Computed values

formula, space group, functional, result
Sm2Te5, Cmcm, r²SCAN+rVV10, imaginary part of the interband dielectric function at 0.5 eV 25; imaginary part of the interband dielectric function at 0.75 eV 14; imaginary part of the interband dielectric function at 1 eV 6.6; imaginary part of the interband dielectric function at 1.25 eV 4.5; imaginary part of the interband dielectric function at 1.5 eV 3.5; imaginary part of the interband dielectric function at 2 eV 2.8
CuPtTe4, P2/m, r²SCAN+rVV10, imaginary part of the interband dielectric function at 3 eV 7.4; imaginary part of the interband dielectric function at 5 eV 5.5
Ni5CuGa6, Cmmm, r2SCAN, imaginary part of the interband dielectric function at 3 eV 8.6; imaginary part of the interband dielectric function at 5 eV 12
Ca6ScS8, Fm-3m, r2SCAN, imaginary part of the interband dielectric function at 3 eV 0.05; imaginary part of the interband dielectric function at 5 eV 3.5
TaCo4Zn, F-43m, r2SCAN, imaginary part of the interband dielectric function at 0.5 eV 93; imaginary part of the interband dielectric function at 0.75 eV 61; imaginary part of the interband dielectric function at 1 eV 48; imaginary part of the interband dielectric function at 1.25 eV 46; imaginary part of the interband dielectric function at 1.5 eV 34; imaginary part of the interband dielectric function at 2 eV 23
Y2CuZn, P4/mmm, r2SCAN, imaginary part of the interband dielectric function at 3 eV 9.8; imaginary part of the interband dielectric function at 5 eV 6.1
Sc2SbTe, P4/mmm, r²SCAN+rVV10, imaginary part of the interband dielectric function at 0.5 eV 6.1; imaginary part of the interband dielectric function at 0.75 eV 6.8; imaginary part of the interband dielectric function at 1 eV 6.6; imaginary part of the interband dielectric function at 1.25 eV 7.0; imaginary part of the interband dielectric function at 1.5 eV 7.9; imaginary part of the interband dielectric function at 2 eV 8.7
La3In2Ge, P-3m1, r2SCAN, imaginary part of the interband dielectric function at 3 eV 12; imaginary part of the interband dielectric function at 5 eV 6.9
BaAgAu4In2, R-3m, r2SCAN, imaginary part of the interband dielectric function at 3 eV 7.7; imaginary part of the interband dielectric function at 5 eV 4.4
RhPdB, Fdd2, r2SCAN, imaginary part of the interband dielectric function at 0.5 eV 77; imaginary part of the interband dielectric function at 0.75 eV 63; imaginary part of the interband dielectric function at 1 eV 42; imaginary part of the interband dielectric function at 1.25 eV 32; imaginary part of the interband dielectric function at 1.5 eV 24; imaginary part of the interband dielectric function at 2 eV 16
omega-RhCu2Al7, -, r2SCAN, imaginary part of the interband dielectric function at 3 eV 21; imaginary part of the interband dielectric function at 5 eV 6.5
La2Ir9B6, P6/mmm, r2SCAN, imaginary part of the interband dielectric function at 0.5 eV 18; imaginary part of the interband dielectric function at 0.75 eV 14; imaginary part of the interband dielectric function at 1 eV 16; imaginary part of the interband dielectric function at 1.25 eV 23; imaginary part of the interband dielectric function at 1.5 eV 17; imaginary part of the interband dielectric function at 2 eV 12
Mg2SbSe, R-3m, r2SCAN, imaginary part of the interband dielectric function at 0.5 eV 0.01; imaginary part of the interband dielectric function at 0.75 eV 0.08; imaginary part of the interband dielectric function at 1 eV 0.26; imaginary part of the interband dielectric function at 1.25 eV 5.6; imaginary part of the interband dielectric function at 1.5 eV 10; imaginary part of the interband dielectric function at 2 eV 4.1
CaSc3Se4, Cmmm, r2SCAN, imaginary part of the interband dielectric function at 0.5 eV 29; imaginary part of the interband dielectric function at 0.75 eV 7.6; imaginary part of the interband dielectric function at 1 eV 3.8; imaginary part of the interband dielectric function at 1.25 eV 2.7; imaginary part of the interband dielectric function at 1.5 eV 2.1; imaginary part of the interband dielectric function at 2 eV 1.4
YSc4Mg, P4/mmm, r2SCAN, imaginary part of the interband dielectric function at 3 eV 8.0; imaginary part of the interband dielectric function at 5 eV 4.7
CaAg4Al8, I4/mmm, r2SCAN, imaginary part of the interband dielectric function at 0.5 eV 81; imaginary part of the interband dielectric function at 0.75 eV 57; imaginary part of the interband dielectric function at 1 eV 45; imaginary part of the interband dielectric function at 1.25 eV 41; imaginary part of the interband dielectric function at 1.5 eV 44; imaginary part of the interband dielectric function at 2 eV 37
Ag3Zn4, I4/mmm, r2SCAN, imaginary part of the interband dielectric function at 0.5 eV 42; imaginary part of the interband dielectric function at 0.75 eV 27; imaginary part of the interband dielectric function at 1 eV 13; imaginary part of the interband dielectric function at 1.25 eV 7.0; imaginary part of the interband dielectric function at 1.5 eV 8.4; imaginary part of the interband dielectric function at 2 eV 18
Mg3Pd3Au2, Pmmm, r2SCAN, imaginary part of the interband dielectric function at 3 eV 8.4; imaginary part of the interband dielectric function at 5 eV 4.9
Ti4CuAg, P4/mmm, r2SCAN, imaginary part of the interband dielectric function at 0.5 eV 65; imaginary part of the interband dielectric function at 0.75 eV 45; imaginary part of the interband dielectric function at 1 eV 33; imaginary part of the interband dielectric function at 1.25 eV 35; imaginary part of the interband dielectric function at 1.5 eV 31; imaginary part of the interband dielectric function at 2 eV 29
Mg2Pd3Sn, Cmmm, r2SCAN, imaginary part of the interband dielectric function at 0.5 eV 69; imaginary part of the interband dielectric function at 0.75 eV 40; imaginary part of the interband dielectric function at 1 eV 17; imaginary part of the interband dielectric function at 1.25 eV 9.4; imaginary part of the interband dielectric function at 1.5 eV 5.9; imaginary part of the interband dielectric function at 2 eV 5.9
beta-Mn-type Pd3Ag2S, -, r2SCAN, imaginary part of the interband dielectric function at 3 eV 12; imaginary part of the interband dielectric function at 5 eV 7.5
Ba2Au3Sn4Bi, P-4m2, r2SCAN, imaginary part of the interband dielectric function at 3 eV 12; imaginary part of the interband dielectric function at 5 eV 5.9
Sc4PdPt5, C2/m, r2SCAN, imaginary part of the interband dielectric function at 0.5 eV 82; imaginary part of the interband dielectric function at 0.75 eV 53; imaginary part of the interband dielectric function at 1 eV 35; imaginary part of the interband dielectric function at 1.25 eV 23; imaginary part of the interband dielectric function at 1.5 eV 21; imaginary part of the interband dielectric function at 2 eV 20
PdAu2Bi, F-43m, r2SCAN, imaginary part of the interband dielectric function at 0.5 eV 16; imaginary part of the interband dielectric function at 0.75 eV 32; imaginary part of the interband dielectric function at 1 eV 34; imaginary part of the interband dielectric function at 1.25 eV 32; imaginary part of the interband dielectric function at 1.5 eV 25; imaginary part of the interband dielectric function at 2 eV 34
CaYNi4Sn2, P-6m2, r2SCAN, imaginary part of the interband dielectric function at 3 eV 6.7; imaginary part of the interband dielectric function at 5 eV 6.5
La4CoCu, P21/m, r2SCAN, imaginary part of the interband dielectric function at 0.5 eV 95; imaginary part of the interband dielectric function at 0.75 eV 59; imaginary part of the interband dielectric function at 1 eV 47; imaginary part of the interband dielectric function at 1.25 eV 36; imaginary part of the interband dielectric function at 1.5 eV 28; imaginary part of the interband dielectric function at 2 eV 20
BaPd3Sb2, C2/m, r2SCAN, imaginary part of the interband dielectric function at 3 eV 8.4; imaginary part of the interband dielectric function at 5 eV 6.1
ScCmO4, P4/mmm, r2SCAN, imaginary part of the interband dielectric function at 0.5 eV 13; imaginary part of the interband dielectric function at 0.75 eV 8.4; imaginary part of the interband dielectric function at 1 eV 6.2; imaginary part of the interband dielectric function at 1.25 eV 6.0; imaginary part of the interband dielectric function at 1.5 eV 5.1; imaginary part of the interband dielectric function at 2 eV 5.0
Zr5Pb3Te, P63/mcm, r2SCAN, imaginary part of the interband dielectric function at 3 eV 17; imaginary part of the interband dielectric function at 5 eV 11
TaNi4Zn3, P4/mmm, r2SCAN, imaginary part of the interband dielectric function at 3 eV 9.4; imaginary part of the interband dielectric function at 5 eV 9.5
YAg2Zn9, R-3m, r2SCAN, imaginary part of the interband dielectric function at 3 eV 19; imaginary part of the interband dielectric function at 5 eV 4.7
Ca2Au3Zn6, P-62m, r2SCAN, imaginary part of the interband dielectric function at 0.5 eV 155; imaginary part of the interband dielectric function at 0.75 eV 80; imaginary part of the interband dielectric function at 1 eV 48; imaginary part of the interband dielectric function at 1.25 eV 29; imaginary part of the interband dielectric function at 1.5 eV 24; imaginary part of the interband dielectric function at 2 eV 14